With r2SCAN, we obtain for Li₃InN₂ (Ia3̄, cubic) a nearest-neighbour bond length d(Li–N) of 2.04 Å and a nearest-neighbour bond length d(In–N) of 2.17 Å. With r2SCAN+rVV10, we obtain for GeOF₂ (P2₁, monoclinic) a nearest-neighbour bond length d(Ge–F) of 1.70 Å and a nearest-neighbour bond length d(Ge–O) of 1.73 Å. With r2SCAN+rVV10, we obtain for KNaTlCl3 (P21/m) a nearest-neighbour bond length d(Na–Cl) of 2.63 Å, a nearest-neighbour bond length d(Tl–Cl) of 2.85 Å and a nearest-neighbour bond length d(K–Cl) of 3.11 Å. With r2SCAN+U, we obtain for NiThF₆ (Fm3̄m, cubic) a nearest-neighbour bond length d(Ni–F) of 2.00 Å and a nearest-neighbour bond length d(Th–F) of 2.23 Å. With r2SCAN, we obtain for Cu₃NiSe₄ (P4̄3m, cubic) a nearest-neighbour bond length d(Cu–Se) of 2.37 Å and a nearest-neighbour bond length d(Ni–Se) of 2.37 Å. With r2SCAN, we obtain for Ba₂(BO₃)I (P3̄m1, trigonal) a nearest-neighbour bond length d(B–O) of 1.39 Å, a nearest-neighbour bond length d(Ba–O) of 2.59 Å and a nearest-neighbour bond length d(Ba–I) of 3.48 Å. Calculations on K2NaPaBr8 (P2/m) with r2SCAN+rVV10 yield a nearest-neighbour bond length d(Na–Br) of 2.70 Å, a nearest-neighbour bond length d(Pa–Br) of 2.70 Å and a nearest-neighbour bond length d(K–Br) of 3.09 Å. Calculations on Fr₃Sr₂F₇ (I4/mmm, tetragonal) with r2SCAN yield a nearest-neighbour bond length d(Sr–F) of 2.39 Å and a nearest-neighbour bond length d(Fr–F) of 2.96 Å. With r2SCAN, we obtain for La3Al5S12 (Ia-3d) a nearest-neighbour bond length d(Al–S) of 2.26 Å and a nearest-neighbour bond length d(La–S) of 2.96 Å. Calculations on Cs₃Ag₂PdCl₉ (P3̄m1, trigonal) with r2SCAN+rVV10 yield a nearest-neighbour bond length d(Pd–Cl) of 2.41 Å, a nearest-neighbour bond length d(Ag–Cl) of 2.57 Å and a nearest-neighbour bond length d(Cs–Cl) of 3.53 Å. With r2SCAN, we obtain for CsCO₂N₄ (P1̄, triclinic) a nearest-neighbour bond length d(O–N) of 1.25 Å, a shortest N–N distance of 1.30 Å, a nearest-neighbour bond length d(C–N) of 1.35 Å and a nearest-neighbour bond length d(Cs–O) of 3.10 Å. With r2SCAN, we obtain for Ti3In (P21/m) a shortest Ti–Ti distance of 2.82 Å and a nearest-neighbour bond length d(Ti–In) of 2.87 Å. With r2SCAN+rVV10, we obtain for EuSe (Pm-3m) a nearest-neighbour bond length d(Eu–Se) of 3.21 Å. Calculations on Y₃Zn₂In₃ (Cmcm, orthorhombic) with r2SCAN yield a nearest-neighbour bond length d(Zn–In) of 2.67 Å and a nearest-neighbour bond length d(Y–In) of 3.16 Å. With r2SCAN, we obtain for Y₆SiSe₅ (C2/m, monoclinic) a nearest-neighbour bond length d(Y–Si) of 2.77 Å and a nearest-neighbour bond length d(Y–Se) of 2.89 Å. With r2SCAN, we obtain for Y₈C₃NS₄ (R3̄m, rhombohedral) a nearest-neighbour bond length d(Y–C) of 2.51 Å, a nearest-neighbour bond length d(Y–N) of 2.52 Å and a nearest-neighbour bond length d(Y–S) of 2.79 Å. With r2SCAN, we obtain for CoNiGa₂ (Fm3̄m, cubic) a nearest-neighbour bond length d(Co–Ga) of 2.49 Å and a nearest-neighbour bond length d(Ni–Ga) of 2.49 Å. Calculations on Hf2Pd3Pt3 (Pmmm) with r2SCAN yield a nearest-neighbour bond length d(Hf–Pt) of 2.81 Å, a shortest Pd–Pd distance of 2.81 Å and a nearest-neighbour bond length d(Pd–Pt) of 2.82 Å. Calculations on NiPtGa (C2/m, monoclinic) with r2SCAN yield a nearest-neighbour bond length d(Pt–Ga) of 2.54 Å and a nearest-neighbour bond length d(Ni–Ga) of 2.57 Å. With r2SCAN+rVV10, we obtain for palladium disulfide (PdS₂) (C2/m, monoclinic) a shortest S–S distance of 2.08 Å and a nearest-neighbour bond length d(Pd–S) of 2.35 Å. Calculations on Y₃Pt₂Sn₄ (C2/m, monoclinic) with r2SCAN yield a nearest-neighbour bond length d(Pt–Sn) of 2.61 Å, a nearest-neighbour bond length d(Y–Pt) of 2.93 Å and a nearest-neighbour bond length d(Y–Sn) of 3.12 Å. Calculations on ordered Sr₁.₅Ca₀.₅CuO₃ (Cm, monoclinic) with r2SCAN yield a nearest-neighbour bond length d(Cu–O) of 1.93 Å, a nearest-neighbour bond length d(Ca–O) of 2.44 Å and a nearest-neighbour bond length d(Sr–O) of 2.45 Å. With r2SCAN+rVV10, we obtain for NiSnPoO (P4/nmm, tetragonal) a nearest-neighbour bond length d(Sn–O) of 2.18 Å and a nearest-neighbour bond length d(Ni–Po) of 2.53 Å. Calculations on Sc₈AgTe₃ (Pm, monoclinic) with r2SCAN yield a nearest-neighbour bond length d(Sc–Ag) of 2.82 Å and a nearest-neighbour bond length d(Sc–Te) of 2.86 Å. With r2SCAN, we obtain for Ca₃LaAg₂ (Pmc2₁, orthorhombic) a nearest-neighbour bond length d(Ca–Ag) of 3.09 Å and a nearest-neighbour bond length d(La–Ag) of 3.24 Å. Calculations on K₂AuSb (Cmcm, orthorhombic) with r2SCAN+rVV10 yield a nearest-neighbour bond length d(Au–Sb) of 2.66 Å and a nearest-neighbour bond length d(K–Sb) of 3.52 Å. With r2SCAN, we obtain for KAlP4O12 (C2/m) a nearest-neighbour bond length d(P–O) of 1.47 Å, a nearest-neighbour bond length d(Al–O) of 1.86 Å and a nearest-neighbour bond length d(K–O) of 2.76 Å. With r2SCAN+rVV10, we obtain for barium thiosilicate (Ba₂SiS₄) (P2₁/c, monoclinic) a nearest-neighbour bond length d(Si–S) of 2.12 Å and a nearest-neighbour bond length d(Ba–S) of 3.07 Å. Calculations on Zr2Ir9Zn (P4/mmm) with r2SCAN yield a shortest Ir–Ir distance of 2.70 Å, a nearest-neighbour bond length d(Ir–Zn) of 2.70 Å and a nearest-neighbour bond length d(Zr–Ir) of 2.79 Å. Calculations on PrZn₂PN₄ (I4̄2m, tetragonal) with r2SCAN yield a nearest-neighbour bond length d(P–N) of 1.66 Å, a nearest-neighbour bond length d(Zn–N) of 2.06 Å and a nearest-neighbour bond length d(Pr–N) of 2.51 Å. Calculations on ZrZn₂ (P6/mmm, hexagonal) with r2SCAN yield a shortest Zn–Zn distance of 2.47 Å and a nearest-neighbour bond length d(Zr–Zn) of 2.95 Å. With r2SCAN, we obtain for Pt₈AuB₅ (C2/m, monoclinic) a nearest-neighbour bond length d(Pt–B) of 2.10 Å and a nearest-neighbour bond length d(Pt–Au) of 2.76 Å.